First-principles data

Compound, Symmetry, Case, Functional, Remark, Result
CoNbS₄, -, nanosheet, DFT-PBEsol, -, work function 5.3 eV
Zn₆S₂Se₃Te, "P3m1, trigonal", -, MACE-MPA-0 (machine-learned potential), -, volume 23 Å³ per atom
beta-GaSe, P63/mmc, -1.5% biaxial strain in the (0001) plane, PBE+D3(BJ), -, strain normal to the (0001) plane 0.789 %
GeSi₇, "Pmm2, orthorhombic", -, DFT-r2SCAN, -, shear modulus (Hill average) 67.43 GPa; Young's modulus (Hill average) 163.3 GPa; Poisson's ratio (Hill average) 0.211; Vickers hardness (empirical estimate) 10.18 GPa; longitudinal speed of sound in a polycrystal 8.203 km/s
Cr2I2ClBr3, -, "sheet, +0.5% biaxial strain in its plane", SCAN, -, calculated band gap 2.0 eV
Al₃PAsSb, "P3m1, trigonal", "uniaxially strained by +2% along [112̄0], zero transverse strain", DFT-PBE, without LO-TO splitting, highest zone-center phonon 409 cm⁻¹
ZnPbS₂, "R3̄m, rhombohedral", -, PET-OMat-S (machine-learned potential), -, shear modulus (Hill average) 10.03 GPa; Young's modulus (Hill average) 28.58 GPa; elastic constant C11 76.60 GPa; elastic constant C12 60.03 GPa; elastic constant C13 46.59 GPa; elastic constant C33 110.0 GPa
Sn2SiGeO8, Pmmm, +0.5% uniaxial strain along [100], DFT-r2SCAN, -, volume 10 Å³ per atom